Computed values

Q: What does r2SCAN+U give for BiVO3 (#14)?
A: The magnetization M is 0.00 μB per atom.